DFT results

compound, theory, remark, result
rhombohedral Ti8C5(0001)/hexagonal Tm(0001), r2SCAN+rVV10, -, work of separation W_sep 3.99 J m-2; shortest nearest-neighbor distance across the interface 2.38 Å; ΔΦ (film relative to the substrate) 1.48 eV
hexagonal MgTe(10-10)/ferroelectric orthorhombic HfO2(100), r2SCAN+rVV10, -, work of separation W_sep 0.73 J m-2; shortest nearest-neighbor distance across the interface 2.01 Å; dipole-induced potential shift at the interface 0.77 eV
orthorhombic MoO3(100)/trigonal Si3N4(10-10), r2SCAN+rVV10, -, work of separation W_sep 1.21 J m-2; shortest nearest-neighbor distance across the interface 1.63 Å; dipole-induced potential shift at the interface 0.89 eV
zircon-type YVO4(110)/monoclinic MnPS3(001), r2SCAN+rVV10, -, work of separation W_sep 0.25 J m-2; shortest nearest-neighbor distance across the interface 3.13 Å; dipole-induced potential shift at the interface 0.05 eV
Pd(001) on top of LiNbO3(11−20) (lithium niobate type), r2SCAN+rVV10, this method failed a lab check: a work of adhesion's change between two substrates, work of separation W_sep 1.09 J m-2; work of adhesion Wad (at most 2γ_metal) 1.09 J m-2; angle of contact 119 deg
rhombohedral ZnSnF6(01-12)/TiO2(101) (I41/amd), r2SCAN+rVV10, -, work of separation W_sep 0.52 J m-2; shortest nearest-neighbor distance across the interface 2.01 Å; dipole-induced potential shift at the interface 0.96 eV
Pnma BaH2(100) on Pm-3m KZnF3(100), r2SCAN+rVV10, -, work of separation W_sep 1.70 J m-2; shortest nearest-neighbor distance across the interface 1.66 Å; dipole-induced potential shift at the interface -0.62 eV
In(101) on top of YVO4(100) (zircon type), r2SCAN+rVV10, this method failed a lab check: a work of adhesion's change between two substrates, work of separation W_sep 0.48 J m-2; work of adhesion Wad (at most 2γ_metal) 0.48 J m-2; angle of contact 94 deg